Simulation summary

GGA-PBEsol run on intermetallic LaPt4Zn [Cmmm, No. 65], point defect Cu_Zn, 1 out of 6 finished: density of states within about 0.4 eV of the Fermi level = 0.455 states/eV per atom
GGA-PBEsol run on Ge4SiC [I-4m2], Ga substituting for Ge (next to 2 C and 2 Ge), 1 in 20 finished: substitution energy = -0.3 eV
r2SCAN+SOC run on SrCaNb2O6 [I-42m], Bi substituting for Ca, 1 in 4 finished: density of states within about 0.4 eV of the Fermi level = 0.293 states/eV per atom
GGA-PBEsol run on Ag2GeTe3 [Imm2] finished: lowest optical phonon at the zone centre (negative if imaginary) = 25.20 cm⁻¹
PBEsol+SOC run on PuTe [Fm-3m], (110) surface, 8.7 Å film finished: magnetic moment = 2.7 μB per atom
r2SCAN+D3(BJ) run on Al2SiSe(110) surface [I-42d, No. 122], 6.0 Å thick layer (remark: doubtful: it includes the strain energy of another functional's geometry) finished: surface energy = 0.9 J/m²
mBEEF run on scandium cobalt silicide (Sc2CoSi2) [C2/m, No. 12] finished: density of states within about 0.4 eV of the Fermi level = 0.647 states/eV per atom
GGA-PBEsol run on scandium titanium vanadium oxide (Sc2TiVO6) [R3, No. 146], point defect Hf_Sc (site 2 of 2), x_Hf = 25% (remark: not the ground state) finished: theoretical widest gap near the Fermi level = 3.015 eV, theoretical gap between filled and empty levels = 0.000 eV
Stillinger-Weber (force field) run on cadmium mercury telluride (Cd4HgTe5) [Cm, No. 8] (remark: without LO-TO splitting) finished: highest zone-center phonon = 201 cm⁻¹
r²SCAN run on intermetallic Ru3Ir2Co [P-3m1, No. 164] (remark: doubtful) finished: elastic constant C44 = 168.0 GPa, Poisson's ratio (Hill average) = 0.237
r2SCAN+D4+SOC run on Mg2STe(11-20) surface [R3m, No. 160], 8.5 Å thick layer finished: theoretical smallest direct gap = 2.881 eV
LDA run on CrB-type strontium monogermanide finished: density of states within about 0.2 eV of the Fermi level = 0.399 states/eV per atom, mean Fermi velocity = 4.230 10⁵ m/s